{"compound": "orthorhombic Ga2AlPAs2", "space_group": "Imm2", "system": "(010) slab, film 8.0 angstroms in thickness", "method": "SCAN", "ionization potential [eV]": 5.38}
{"compound": "CaO", "system": "film, in (001) orientation,, film thickness ~14 Å", "method": "rSCAN", "ionization potential [eV]": 4.33}